First-principles data

amorphous oxide of Ga and Zn in the atomic ratio 1:1, Ga atom (bonded to 4 O; 3.85 Å from the defect) at interstitial H (charge -1; as H on metal; nearest metals Zn at 1.6 Å, Zn at 1.8 Å, Ga at 3.1 Å, Ga at 3.1 Å and Zn at 3.3 Å); HSE06 on r2SCAN geometries (remark: such values missed their lab check; a learned potential made the glass; usually not the lowest form at this charge; the sign means little, as η is near 1); C_Q (e²qQ/h) of ⁷¹Ga -7.6 MHz
amorphous oxide of Ga and Zn in the atomic ratio 5:1, Ga atom (bonded to 4 O; 3.07 Å from the defect) at interstitial H (charge +1; as a hydroxyl; nearest metals Ga at 2.3 Å, Ga at 2.4 Å, Ga at 2.7 Å, Ga at 2.9 Å and Ga at 3.1 Å); LAK on r2SCAN geometries (remark: such values missed their lab check; a learned potential made the glass); C_Q (e²qQ/h) of ⁷¹Ga 25.5 MHz
amorphous In-Ga oxide (In:Ga = 1:5), Ga atom (bonded to 5 O; 3.95 Å from the defect) (the higher in coupling of 2 such) at an O vacancy holding one H (charge -1; as H on metal; the missing O was bonded to 3 Ga; nearest metals Ga at 1.8 Å, Ga at 1.8 Å, Ga at 2.6 Å, Ga at 3.4 Å and Ga at 3.5 Å); DFT-r2SCAN (remark: such values missed their lab check; a learned potential made the glass; metals trap two of the electrons, and in HSE06 such forms are almost never as stable as charge +1; includes a lasting rearrangement of the glass); C_Q (e²qQ/h) of ⁷¹Ga -12.3 MHz; EFG asymmetry parameter η 0.44
non-crystalline Ga₂O₃, Ga atom (bonded to 5 O; 3.77 Å from the defect) at an O vacancy (charge 0; the missing O was bonded to 3 Ga; nearest metals Ga at 1.6 Å, Ga at 1.6 Å, Ga at 2.7 Å, Ga at 3.1 Å and Ga at 3.6 Å); HSE06 on r2SCAN geometries (remark: such values missed their lab check; a learned potential made the glass; the sign means little, as η is near 1); C_Q (e²qQ/h) of ⁷¹Ga -9.8 MHz